According to r2SCAN+rVV10, LiBaGe2 (Pnma) has a magnetization M of 0.0 μB/atom.
According to DFT (r2SCAN), HoRh2Ge2 (I4/mmm) (remark: 4f moments left out) has a magnetization M of 0.0 μB/atom.
At the NEVPT2 level, orthorhombic MgCrO$_{4}$ (Cmcm, No. 63) shows a Ni²⁺ ³A_2 → ³T_2 transition energy of 1.061 eV, a Ni²⁺ ³T_1(F) absorption band energy of 1.81 eV and an E(³T_1(P)) of Ni²⁺ of 3.42 eV.
According to r2SCANh, triclinic Bi$_{7}$In$_{8}$GaO$_{24}$ (P1, No. 1) has a volume of 14 Å³ per atom.
At the a learned potential (on structures that it relaxed and DFT didn't) level, monoclinic Ga$_{2}$Al$_{4}$O$_{9}$ (C2/m, No. 12) (ion: O, by: vacancy, directions: 3) shows an O vacancy migration barrier for 3D diffusion (machine-learning potential) of 2.19 eV.
According to DFT (r2SCAN), In2HfO5 (Cmcm) has an incompressibility of 166 GPa.
According to band alignment in G0W0 (on r2SCAN's bands), the (10$\bar{2}$) surface of monoclinic K$_{6}$Si$_{2}$O$_{7}$ (P2$_{1}$/c, No. 14) has an IP (G0W0) of 5.80 eV and a one-shot GW electron affinity at the most stable facet of -1.02 eV.
At the r2SCAN+rVV10 level, monoclinic Ag$_{2}$HgGeTe$_{2}$Se$_{2}$ (C2, No. 5) shows a magnetization M of 0.0 μB/atom.
At the DFT (r2SCAN) level, interstitial N in SrMg8Ga4 (I4/mmm) shows a binding energy for single-N insertion of 1.89 eV, a volume change on inserting one N atom of -0.3 Å3 and a change in total cell magnetisation on addition of one nitrogen atom of 0.00 μ_B.
According to the study of adsorption in HSE06+D4 (starting from r2SCAN's structures), the (100) surface of cubic ordered Mg$_{0.75}$Hg$_{0.25}$Te (P$\bar{4}$3m, No. 215) has a ΔE$_{ads}$ of O (HSE06-D4) of 0.74 eV, a ΔE$_{ads}$ of S (HSE06-D4) of 0.37 eV and a difference in adsorption energies ΔE$_{ads}$(O) − ΔE$_{ads}$(S) from D4-corrected HSE06 of 0.38 eV.
According to the study of a defect (r2SCAN, against HSE06's band edges), Si$_\text{Cu}$ in monoclinic Cu$_{2}$HgIn$_{2}$S$_{5}$ (Cm, No. 8) has a defect formation energy (DFE) with E$_{F}$ at the center of the band gap, under defect-favoring growth conditions of 1.82 eV.
According to r2SCAN+rVV10, CoPtO$_{2}$ delafossite has a formation energy of -1.1 eV/atom.
According to DFT (r2SCAN), tetragonal ordered Hg$_{0.5}$Zn$_{0.5}$GeAs$_{2}$ (I$\bar{4}$, No. 82) (elements: metals) has a minimum site-exchange energy of two unlike atoms of -0.01 eV.
At the hybrid DFT (HSE06) level, orthorhombic BaCuScTe$_{3}$ (Cmcm, No. 63) shows a theoretical E$_{gap}$ of 0.9 eV.
At the DFT (r2SCAN) level, TbTh31 (Pm-3m) shows a formation energy of 0.0 eV/atom.
According to r2SCAN+rVV10, orthorhombic CsLuHgTe$_{3}$ (Cmcm, No. 63) has a magnetization M of 0.0 μB/atom.
At the hybrid DFT (HSE06) level, tetragonal YAgTe$_{2}$ (P$\bar{4}$2$_{1}$m, No. 113) shows a theoretical minimum direct energy gap of 1.49 eV and a theoretical band gap with SOC of 1.41 eV.
At the r2SCAN+rVV10 level, InTa2Se4 (Imm2) shows a volume of 24 Å³ per atom.
According to r2SCAN+rVV10, monoclinic Mn$_{2}$TiTe$_{4}$ (C2/m, No. 12) (remark: the magnetic order is undecided) has a maximum on-site magnetic moment of 4.26 μ_B, a saturation magnetic polarisation J$_{s}$ of 0.65 T, a magnitude of the spin polarization at the Fermi level of 88 % and an energy by which FM order is favored over the best competing order of 1 meV per magnetic atom.
At the DD-RSH-CAM level, orthorhombic NaAlO$_{2}$ (Pna2$_{1}$, No. 33) shows a theoretical energy by which the lowest direct gap exceeds the band gap with the DD-RSH-CAM functional of 0.06 eV.
At the DFT (PBEsol) level, anti-CdI2-type Ti2O (P-3m1) shows an incompressibility of 198 GPa.
At the HSE06+D3 level, monoclinic Y$_{12}$In$_{11}$SbS$_{36}$ (Pm, No. 6) shows a formation energy of -1.4 eV/atom.
According to DFT (r2SCAN), the (0001) surface of rhombohedral Nb$_{6}$Zn$_{7}$ (R$\bar{3}$m, No. 166) has a surface energy γ of 2.1 J m-2.
According to r2SCAN+rVV10, rhombohedral CaHf(BO$_{3}$)$_{2}$ (R$\bar{3}$, No. 148) has a volume of 11 Å³ per atom.